DFT results

LiCu2VSe4 [P-42m] by PBEsol (remark: doubtful) -> orientationally averaged electronic relative permittivity ε$_{r}$,∞ 6.654, polarization-averaged long-wavelength refractive index 2.579
LuO$_{2}$ [P$\bar{1}$], constrained to the LaO$_{2}$ lattice by PBEsol (remark: doubtful: a control may not isolate what it is meant to, or may not be quite as described) -> density of electronic states g(E) within roughly 0.2 eV on either side of the Fermi level 0.477 states/eV per atom
Mg$_{2}$Hg$_{2}$Te$_{3}$Se [Fmm2] by PBEsol -> m$_{e}$* 0.06 mₑ
YCuSnSe2S [Cc] by optB88-vdW -> calculated bandgap 1.1 eV
AsRhF$_{6}$ [R$\bar{3}$] by PBEsol -> wavenumber of the lowest-lying optical phonon at the Brillouin zone centre (negative if imaginary) 126.2 cm-1, orientationally averaged electronic relative permittivity ε$_{r}$,∞ 5.064, polarization-averaged long-wavelength refractive index 2.250
Ti2Ir2Rh3Pt [Fmmm] by r²SCAN -> density of electronic states g(E) within roughly 0.4 eV on either side of the Fermi level 0.645 states/eV per atom, largest normal-mode wavenumber at the simulation cell's Brillouin-zone center 257.2 cm-1, mixing enthalpy with respect to P4/mmm TiIrPt$_{2}$ and P4/mmm TiIrRh$_{2}$ -21.23 meV atom⁻¹
Sr$_{3}$Sc$_{4}$O$_{9}$ [R$\bar{3}$m] by PBEsol -> m$_{e}$* 0.57 mₑ
hafnium zirconate [Cmmm], +0.5% (100) biaxial strain by r²SCAN -> volume 13 Å3/atom
KB2NbO6 [R-3] by N12 -> volume 13 Å3/atom
Hf$_{2}$CrMn$_{3}$ [R$\bar{3}$m], uniaxially strained by -1.5% along [1$\bar{1}$00] by r²SCAN (remark: doubtful) -> volume 15 Å3/atom
ScZn$_{5}$ [F$\bar{4}$3m], constrained to the ScCu$_{5}$ lattice by r²SCAN -> density of electronic states g(E) within roughly 0.2 eV on either side of the Fermi level 0.351 states/eV per atom
lithium niobate-type magnesium titanium trioxide, uniaxially strained by +1% along [11$\bar{2}$0] by HSE06 -> calculated bandgap 5.1 eV; vs measured: unstrained MgTiO3 (R-3): band gap = 3.7 eV (298 K)